r²SCAN linear response, Monte Carlo run on thiospinel copper thiochromite, transition: Curie finished: Curie temperature by linear response = 373 K; vs experiment: Curie temperature = 378 K
r²SCAN linear response, Monte Carlo run on Al1 Co1 Ni6 (P4/mmm, no. 123), transition: Curie finished: Curie temperature by linear response = 872 K